DFT results

Q: What does r2SCAN give for the thallium copper palladium sulfide TlCu6Pd25S14 (Pm, no. 6)?
A: The heat of formation is -0.3 eV/atom.

Q: What does r2SCAN give for Ni3Pt8Cu intermetallic (C2/m, no. 12)?
A: The heat of formation is -0.1 eV/atom.

Q: What does r2SCAN give for Ti2W2Au2C3 (P-3m1)?
A: The heat of formation is -0.4 eV/atom.

Task: estimate the r²SCAN+rVV10 result for AlIn5Ba6K6P12 (P2/c, no. 13).
Answer: heat of formation -0.8 eV/atom